optB88-vdW//rev-vdW-DF2 run on CO on Si-terminated Mo5Si3(110) (remark: the same calculation in rev-vdW-DF2 missed its lab check on binding energies) finished: ΔG of adsorption at 200 °C and a pressure of 10 Pa, harmonic adsorbate model = -0.46 eV, ΔG of adsorption at 300 °C and a pressure of 10 Pa, harmonic adsorbate model = -0.23 eV, ΔG of adsorption at 400 °C and a pressure of 10 Pa, harmonic adsorbate model = 0.00 eV
r2SCAN run on Ti at the [1-100](11-23) STGB in hcp Ru (tilt axis [1-100], boundary plane (11-23)), substitutional at the most open Ru site, one solute per 0.83 nm² (remark: this method missed its lab check) finished: segregation energy relative to a substitutional site in bulk Ru (negative = favorable segregation) = -0.82 eV
HSE06 run on O-vacancy defect near the interface between Al2O3 and Ge(001), Al2O3/Ge(001) interface 1 (upper Ge face), 3.5 Å into the a-Al2O3, site coordinated by 3 Al (remark: one site in one model; a metastable level; this method missed its lab check; includes rebonding) finished: offset ΔQ of the potential energy minima in the configuration coordinate diagram, +1/0 = 6.2 amu^½ Å
r2SCAN run on a-In–Ga–Zn–O with cation ratio In:Ga:Zn = 10:1:1, In atom (bonded to 6 O; 2.80 Å from the defect) at an O vacancy holding one H (charge -1; as H on metal; the missing O was bonded to 4 In; nearest metals In at 1.7 Å, In at 1.9 Å, In at 2.2 Å, In at 3.1 Å and In at 3.7 Å) (remark: not checked against measurements; a learned potential made the glass; it may ionize in a larger cell; metals trap two of the electrons, and in HSE06 such forms are almost never as stable as charge +1; without the cell's charged background, about 0.2 eV higher per unit of positive charge; with the core hole its sign may differ) finished: initial-state In 1s core-level shift (CLS) from the mean In binding energy in the defect-free film = -0.14 eV, defect-induced initial-state shift in the In 1s binding energy of the same atom = 0.23 eV
rev-vdW-DF2 run on Al(CH3CH(CH2)CH3)3Cl adsorbed on a (110)-oriented, aluminum-terminated Al3Ta substrate finished: shortest adsorbate-to-substrate Cl–Al bond distance = 2.37 Å, longest Al–C bond in the adsorbed species = 2.04 Å, length of the longest C-C bond within the adsorbed species = 1.54 Å, Al–Cl bond length in the adsorbate = 2.40 Å
RPBE//r2SCAN+rVV10 run on Si(100) 2×1 with both atoms of every dimer bearing one Cl, etch step (*Si)SiCl3 + *Si-Cl → *Si-*Si + SiCl4(g) (SiCl4 leaving, with a neighbour's Cl; once the site has reacted with 2 Cl2), 1.18 nm² supercell (remark: r2SCAN+rVV10 missed its lab check on barriers; includes the strain of a crowded layer) finished: barrier height = -0.20 eV, reverse barrier from the adsorbed products = 2.16 eV, overall activation energy with desorption included, taken as the largest climb from any state to a later one = 0.11 eV
scalar-relativistic r2SCAN run on isolated system of one neutral aluminum atom and one neutral germanium atom, lowest electronic state found, classical scattering, repulsive part of the potential, vs. center-of-mass energy (remark: not checked against measurements) finished: diffusion cross section at 100 eV = 3.09 Å², diffusion cross section at 300 eV = 1.80 Å², diffusion cross section at 1000 eV = 0.904 Å², diffusion cross section at 3000 eV = 0.416 Å²
r2SCAN+rVV10 run on one tin atom on free-standing monolayer 1H-MoSe2 with a vacancy of one molybdenum and three of its selenium neighbours (cut from the upper face) (remark: this method missed its lab check) finished: binding energy at the most stable site, relative to the free atom (positive = bound) = 3.28 eV, relative energy of the deepest site (zero: Sn atom in its bulk) = 0.11 eV, most favourable site energy, adatom on the perfect sheet taken as zero = -2.16 eV
r2SCAN + T-matrix and Boltzmann transport run on β-Ga2O3 in C2/m, In on Ga's site, octahedral Ga site, neutral, 1e20 defects/cm³ (remark: this method missed its lab check) finished: average mass-only phonon-defect scattering rate at 1.5 THz = 0.21 ns⁻¹, average mass-only phonon-defect scattering rate at 2 THz = 0.91 ns⁻¹, average mass-only phonon-defect scattering rate at 3 THz = 7.8 ns⁻¹, average mass-only phonon-defect scattering rate at 4 THz = 23 ns⁻¹, average mass-only phonon-defect scattering rate at 6 THz = 14 ns⁻¹
r2SCAN+rVV10//rev-vdW-DF2 run on the reaction MoO(NH)(OH)Cl2* → Mo(NH)(OH)Cl2* + O* on Mo/N-terminated β-Mo2N(001) (remark: the same calculation in rev-vdW-DF2 missed its lab check) finished: forward barrier Ea,fwd, referenced to the adsorbed reactant = 1.46 eV
r2SCAN + SOC + Boltzmann transport with a constant mean free path run on cubic Laves phase Al2Lu, r2SCAN-optimized geometry (remark: the same calculation in r2SCAN missed its lab check) finished: low-field Hall coefficient R0 at T = 295 K = 2.94 ×10⁻¹⁰ m³/C
rev-vdW-DF2 run on a-InGaZnO4 terminated by OH at an areal density of 6.9 nm⁻², band of the O-H stretch of weakly hydrogen-bonded OH bonded to Ga (one mode per cell), 1.2 nm² surface cell (remark: one small patch, and a learned potential made the glass) finished: ⟨d⟩ of the stretching bonds = 0.973 Å
r2SCAN+rVV10 run on AlHMe2 adsorbed on bare Cu(111), associative (non-dissociative) adsorption at 1.14 nm⁻² finished: sum of the net atomic Bader charges over the adsorbate = 0.23 e, change in work function on adsorption (ΔΦ) = -0.21 eV
RPBE run on Rh2As in Fm-3m finished: a = 5.7729 Å [lab value: a = 5.674 Å (α, anti-CaF2 type (C1))]
LAK on r2SCAN geometries run on β-Ga2O3 (C2/m) with Hf on 1.67% of the Ga sites (6.3×10²⁰ cm⁻³), periodic array of neutral dopants, site beside 6 O, at the undoped r2SCAN lattice, no spin-orbit coupling (remark: not checked against measurements) finished: change in VBM energy due to doping, with the host atom cores as reference = -0.028 eV, retained spectral weight at the valence band maximum (VBM) = 98 %, fraction of the valence band edge state on hafnium = 0.0 %, CBM shift upon doping, with host-core alignment = 0.020 eV, conduction-band-edge spectral weight after doping = 99 %, projection of the CBM state onto Hf = 0.4 %
r2SCAN run on a-In–Ga–Zn–O with cation ratio In:Ga:Zn = 3:1:2, Zn atom (neighbours O at 1.88, 1.98 and 2.04 Å; nearest metal In at 2.95 Å; 2.06 Å from the defect) at an O vacancy (charge +1; the missing O was bonded to 1 In, 1 Ga and 2 Zn; nearest metals Ga at 2.0 Å, Zn at 2.1 Å, Zn at 2.3 Å, In at 2.6 Å and Ga at 3.3 Å) (remark: a learned potential made the glass; this form is never the stable one in HSE06) finished: site-projected s spin magnetisation (PAW sphere) = 0.039 electrons, on-site p spin magnetisation within the PAW radius = 0.040 electrons, d-projected spin population within the atomic PAW sphere = 0.002 electrons
LC-ωPBE-D3(BJ)/SMD//B3LYP-D4 with no outer waters run on aqueous conversion of [Mn(HPO4)(H2O)5] (octahedral, sextet, ligand bound by 1 phosphoryl O, protonated at phosphoryl O) to [Mn(HPO4)(H2O)4] (trigonal bipyramidal, sextet, ligand bound by 1 phosphoryl O, protonated at phosphoryl O), balanced by liquid water; ligand, in any protonation state: phosphate (remark: not checked against measurements) finished: standard-state Gibbs free energy change (25 °C) = 4.4 kJ/mol
r2SCAN+rVV10 run on a single Mo adatom on Ta(110) with Zr in a quarter of its top layer (remark: this method missed its lab check on metal adatoms; the slab's magnetism may be an artefact; the added element's arrangement is assumed) finished: energy of adsorption from the free atom (negative for stable adsorption) = -4.972 eV
r2SCAN run on an extra Cu atom in organosilicate glass (SiCOH) with two methyl groups to three Si, charge 0, mean over cells (remark: the glass is a bond-switching model; charge or spin leaves the guest in some cells) finished: Bader charge of Cu at the transition state of migration = 0.28 e, transition-state total magnetic moment for migration = 1 μB, nearest-neighbor distance of Cu at the transition state of migration = 1.60 Å, strain energy of the amorphous host at the migration saddle point = 3.67 eV
r2SCAN-D4//ωB97X-D3(BJ) run on the gas-phase dissociation TaF3(OH) → TaF3 + OH (remark: not checked against measurements) finished: BDE(0 K) = 4.93 eV
RPBE run on RuAl (ruthenium aluminide) in Pm-3m, tensile axis ∥ [221], all other σij = 0 (remark: not checked against measurements; in r2SCAN an instability sets in before the peak) finished: engineering strain corresponding to the ideal tensile strength = 17.5 %
rev-vdW-DF2 run on one boron atom incorporated on the titanium sublattice of Al3Ti at 4.0 Å below the aluminum-terminated (110) face, optimized geometry has B off its nominal site (remark: this method missed its lab check on pure metals) finished: substitutional impurity formation energy (μ_B set by gaseous BH3 minus 3/2 H2, μ_Ti by bulk solid Ti) = 2.04 eV
LDA run on monoclinic ZrO2, space group P21/c, with Ti substituted on 18.8% of the cation sublattice, zero stress, one Zr26Ti6O64 special quasirandom structure (SQS) (remark: not checked against measurements) finished: smallest of the three pseudocubic lattice parameters = 5.025 Å, intermediate axis length of the pseudocubic unit cell = 5.121 Å, longest pseudocubic lattice parameter = 5.205 Å
r2SCAN+rVV10//rev-vdW-DF2 run on the reaction Si2H6* → 2 SiH3* on Ir(111) precovered with 7.8 Si per nm², 1.03 nm² cell (remark: the same calculation in rev-vdW-DF2 missed its lab check on clean surfaces' barriers) finished: forward barrier Ea,fwd, referenced to the adsorbed reactant = 0.58 eV, transition-state energy relative to the separately adsorbed products = 2.18 eV, transition-state energy relative to the gas-phase reactant = 0.21 eV
r2SCAN run on Al2O3 (alumina) in R-3c, cleavage along the (10-11) plane, corundum phase, O termination on both faces, interlayer spacing 0.44 Å at the cleavage plane (remark: on a k-mesh that may miss the band edges) finished: calculated Eg with the two halves rigidly pulled apart by 0.15 Å = 6.87 eV, calculated Eg with the two halves rigidly pulled apart by 0.3 Å = 6.39 eV, calculated Eg with the two halves rigidly pulled apart by 0.45 Å = 5.85 eV, calculated Eg with the two halves rigidly pulled apart by 0.51 Å = 5.62 eV, calculated Eg with the two halves rigidly pulled apart by 0.6 Å = 5.28 eV, calculated Eg with the two halves rigidly pulled apart by 0.8 Å = 4.57 eV
r2SCAN run on a-In–Ga–Zn–O with cation ratio In:Ga:Zn = 1:1:4, O atom (bonded to 2 Ga and 1 Zn at 1.85 to 2.06 Å), defect-free, melt-quenched sample 2 (remark: such values missed their lab check; a learned potential made the glass) finished: oxygen-17 quadrupolar coupling C_Q = -3.62 MHz, η (EFG) = 0.34
LAK on r2SCAN geometries run on amorphous In-Ga-Zn oxide (In:Ga:Zn = 4:2:3), O atom (bonded to 2 In and 1 Ga; 3.44 Å from the defect) at an O vacancy holding one H (charge -1; as H on metal; the missing O was bonded to 2 In and 1 Ga; nearest metals Ga at 1.7 Å, In at 2.1 Å, Zn at 2.7 Å, In at 3.4 Å and Zn at 3.5 Å) (remark: such values missed their lab check; a learned potential made the glass; it may ionize in a larger cell; metals trap two of the electrons, and in HSE06 such forms are almost never as stable as charge +1; includes a lasting rearrangement of the glass) finished: oxygen-17 quadrupolar coupling C_Q = 4.17 MHz
CCSD(T)//ωB97X-D3(BJ) run on gas-phase ion-pair formation e⁻ + ZnMe2(PH3) → ZnMe(PH3)⁺ + CH3⁻ + e⁻ (remark: not checked against measurements) finished: thermodynamic energy threshold E_thr at 0 K = 8.43 eV
r2SCAN ΔSCF on r2SCAN+rVV10 geometries run on clean TiN(100), C atom (bonded to O and Ru) of intact adsorbed tricarbonyl(2,3-dimethylbutadiene)ruthenium, surface concentration Γ = 0.86 nm⁻² (remark: its lab check passed, but had no case like this) finished: binding energy Eb of the carbon 1s level with respect to the Fermi energy after calibration to one experimental line = 286.47 eV
LAK on r2SCAN geometries run on amorphous In-Zn oxide (In:Zn = 2:1), O atom (bonded to 3 In and 1 Zn; 2.74 Å from the defect) at an O vacancy holding one H (charge -1; as H on metal; the missing O was bonded to 3 In; nearest metals In at 2.0 Å, In at 2.0 Å, In at 2.2 Å, In at 3.3 Å and In at 3.8 Å) (remark: such values missed their lab check; a learned potential made the glass; the structure isn't a minimum in HSE06; it may ionize in a larger cell; metals trap two of the electrons, and in HSE06 such forms are almost never as stable as charge +1; includes a lasting rearrangement of the glass) finished: oxygen-17 quadrupolar coupling C_Q = 2.68 MHz
ωB97M-V//ωB97X-D3(BJ) run on gas-phase dissociative ionization e⁻ + Mo(OMe) → Mo⁺ + OCH3 + 2 e⁻ (remark: not checked against measurements) finished: thermodynamic energy threshold E_thr at 0 K = 9.93 eV
optB88-vdW//PBE0-D3(BJ) run on gas-phase reaction SiCl(CH3)3 → SiCl(CH3)2 + CH3 (remark: not checked against measurements) finished: molar reaction enthalpy at 298 K = 366.1 kJ/mol